Calculated properties

crystal; space group; system; method; remark; result; experiment
HfTa2C3; P-3m1; -; PET-OMat-S (machine-learned potential); -; formation energy per atom -0.80 eV atom⁻¹; -
diamond cubic Si; -; -; HSE06; -; theoretical minimum vertical band gap 3.307 eV; smallest direct gap 3.5 eV (approximate value)
TiPtSe₂Te₂; Pm, No. 6; sheet, thickness of 2 layers; LDA; doubtful; workfunction 5.20 eV; -
Nb; Im3̄m, No. 229; (111) facet, film 17.9 angstroms in thickness; LDA; doubtful; average DOS within approximately ±0.2 eV of the Fermi level 1.343 states/eV per atom; -
Ti₂CrN₃; Immm, No. 71; (010) facet, film 8.3 angstroms in thickness; r2SCAN; -; "average DOS within approximately ±0.2 eV of the Fermi level 0.267 states/eV per atom; spin polarization ratio near the Fermi energy -44.85 %; maximum local spin moment 2.787 μB"; -
CuPt-ordered In₀.₅Ga₀.₅As; R3m, No. 160; (112̄0) facet, film 8.4 angstroms in thickness; PBEsol; doubtful: it includes the strain energy of another functional's geometry; E_surf 0.56 J/m2; -
hcp Ru; P63/mmc; (10-10) surface, 18.6 Å film; MACE-MPA-0 (machine-learned potential); -; E_surf 2.87 J/m2; -
ordered Si₀.₅Ge₀.₂₅Sn₀.₂₅; Pmma, No. 51; point defect As_Sn, with 25% arsenic; LDA; -; "unit-cell edge length a 3.977 Å; cell parameter along the b axis 4.031 Å; lattice parameter c 11.38 Å; avg. dopant–NN distance (4 neighbors) 2.560 Å; relative variation of the volume per atom -2.051 %"; -
InGa₂Al₃N₆; P3m1, No. 156; point defect Mg_Al (site 1 of 3), with 11.1% magnesium; PBE+D3(BJ); doubtful: the moment doesn't fit the electron count, so bands are partly filled on this k-mesh; "net spin magnetisation per cell 0.752 μB; maximum local spin moment 0.037 μB"; -
AlSc4N5; I4/m; (100) surface, 13.9 Å film; HSE06; -; theoretical band gap 1.52 eV; -
W2Se3Te; Pmn21; sheet, 2 layers; LDA; doubtful; me* 0.46 m_0; -
Mg₂ZnO₃; C2/m, No. 12; -; MACE-MPA-0 (machine-learned potential); -; formation energy per atom -2.37 eV atom⁻¹; -